Simulation summary

| formula | space group | case | theory | remark | result | experiment |
|---|---|---|---|---|---|---|
| PbFe3Hf3Ge2 | #189 | - | DFT-PBEsol | - | volume 15.8 Å³/atom | - |
| ZnMgO2(11-20) | #156 | 9.9 Å thick layer | HSE06@PBE | - | electron affinity 3.52 eV | - |
| HfZrO4 | I-4m2 | Ta substituting for Hf, 1 in 5 | DFT-PBEsol | - | lattice constant a 3.998 Å; lattice constant c 10.47 Å; mean distance from the doped site to its 6 nearest neighbours 2.008 Å; change in volume per atom -0.757 % | - |
| delta-WN(11-20) | - | 8.6 Å thick layer | DFT-PBE | - | surface energy 1.63 J/m2 | - |
| PbGe3TeSe3 | #8 | - | DFT-PBE | - | density 5.826 g/cm³; mean distance to the nearest neighbour 2.711 Å; lattice constant a 8.791 Å; lattice constant b 8.299 Å; lattice constant c 6.218 Å; β of the conventional cell 97.11 ° | - |
| Ga2InAlS6 | #146 | - | HSEsol | - | calculated band gap 1.86 eV | - |
| Cu2RbCsO4 | #38 | - | DFT-PBEsol | doubtful | hole mass (harmonic mean over directions) 2.302 m_e | - |
| VMoSTe3 | #156 | neutral vacant tellurium site (site 2 of 3), relative to the pure elements, supercell of 24 atoms | PET-OMat-S (machine-learned potential) | doubtful: it includes the strain energy of another functional's geometry | formation energy 0.85 eV | - |
| GeSiC(010) | #44 | 6.8 Å thick layer | PBE+D3(BJ) | - | work function 4.81 eV | - |
| Hf2Nb3WN6 | P3m1 | - | DFT-r2SCAN | - | density of states within about 0.4 eV of the Fermi level 0.294 states/eV per atom | - |
| half-Heusler BiCoZr(110) | - | 8.8 Å thick layer | SCAN | - | calculated band gap 0.35 eV | - |
| GeC | - | atomically thin sheet | PET-OMat-S (machine-learned potential) | - | mean in-plane Young's modulus of the sheet 143.3 N/m | - |
| Zr3CN2 | #139 | - | DFT-PBE | - | bulk modulus 240 GPa | - |
| rutile IrO2 | - | iron substituting for iridium, on 1 of 8 sublattice sites | DFT-PBEsol | doubtful | substitution energy -1.36 eV | - |
| PdNiGe2 | Pmn21 | (100) surface, 7.1 Å film | DFT-PBE | - | mean distance to the nearest neighbour 2.396 Å; distance between the film's outermost nuclei 5.308 Å; shortest distance between two atoms 2.318 Å | - |
| Co(001) | #225 | 19.3 Å thick layer | DFT-PBEsol | - | mean distance to the nearest neighbour 2.428 Å; distance between the film's outermost nuclei 17.19 Å; shortest distance between two atoms 2.400 Å | - |
| TiCrO4 | Cmmm | - | revPBE+U | - | density of states within about 0.2 eV of the Fermi level 0.174 states/eV per atom; spin polarisation near the Fermi level 99.90 %; largest spin moment on one atom 2.570 μB | - |
| Pb3S2Se(110) | #139 | 9.0 Å thick layer | DFT-PBEsol | - | surface energy 0.30 J/m2 | - |
| ScB2 | - | (11-20) surface slab, ~11 Å thick | DFT-PBEsol | - | lattice constant a 3.480 Å; lattice constant b 5.413 Å; mean distance to the nearest neighbour 1.978 Å; height between the outermost atoms 9.543 Å | - |
| RuPd2NiGe2 | P-4m2 | - | DFT-PBEsol | - | volume 14.1 Å³/atom | - |
| Zn2MgS2Se | #156 | neutral vacant magnesium site, relative to the pure elements, supercell of 24 atoms | MACE-MPA-0 (machine-learned potential) | - | formation energy 4.69 eV | - |
| orthorhombic tridymite (SiO2) | #20 | (110) face, 13.2 Å thick layer | DFT-PBE | - | calculated band gap 1.59 eV | bulk SiO2 (quartz, P3121): band gap 9.0 eV (approximate) |
| NiAs-type LaI(11-20) | - | 9.9 Å thick layer | r²SCAN+rVV10 | - | work function 2.31 eV | - |
| chalcopyrite-type SnZnSb2(110) | - | 4.5 Å thick layer | DFT-PBE | - | electron affinity 4.26 eV | - |